First-principles data

| compound | system | method | remark | result |
|---|---|---|---|---|
| clean Si(001)-(2×1) apart from the reaction site | reaction SbH* → Sb* + H* (decomposition of an adsorbed fragment; the group's H moves to a surface Si atom that is two bonds from its site) bridging the two atoms of one dimer (Si and Si), lateral cell area of 2.36 nm² | transition-state theory on RPBE//r2SCAN+rVV10 | r2SCAN+rVV10 missed its lab check on barriers | log10 of the rate coefficient for crossing the barrier, in s⁻¹, at 400 °C 10.2; log10 of the rate coefficient for crossing the barrier, in s⁻¹, at 600 °C 10.8; log10 of the rate coefficient for crossing the barrier, in s⁻¹, at 800 °C 11.2; log10 of the rate coefficient for crossing the barrier, in s⁻¹, at 1000 °C 11.4 |
| α-cristobalite SiO2(101) with 4.9 single silanols per nm² | etch step (*O)3SiF + HF(g) + iPrOH(g) → (*O)2SiF2 + *OH + CH3(CH(CH3)(OH))(g) (HF breaking the Si-O back bond, with iPrOH as the proton's relay), 1.63 nm² cell | transition-state theory on HSE06-D3(BJ)//r2SCAN+rVV10 with a ωB97M-V cluster correction | r2SCAN+rVV10 missed its lab check on barriers; a higher saddle may lie on the way; a lower path may exist; the products lie above the transition state | log₁₀[k(25 °C)/s⁻¹] for reaction from the adsorbed complex -13.5; log₁₀[k(250 °C)/s⁻¹] for reaction from the adsorbed complex -2.6; log₁₀[k(600 °C)/s⁻¹] for reaction from the adsorbed complex 3.1 |
| (001)-oriented silicon with an otherwise bare 2×1 surface and rebonded SB step edges | reaction H* + H* → H2(g) (recombinative desorption) at the two atoms of the upper terrace's last dimer (Si-H and Ge-H), lateral cell area of 4.73 nm² | transition-state theory on rev-vdW-DF2//r2SCAN+rVV10 | r2SCAN+rVV10 missed its lab check on barriers; the steps were kept buckled, though a level form with spins is lower in some methods | log10 of the rate coefficient for crossing the barrier, in s⁻¹, at 400 °C -0.4; log10 of the rate coefficient for crossing the barrier, in s⁻¹, at 600 °C 2.8; log10 of the rate coefficient for crossing the barrier, in s⁻¹, at 800 °C 4.8; log10 of the rate coefficient for crossing the barrier, in s⁻¹, at 1000 °C 6.2 |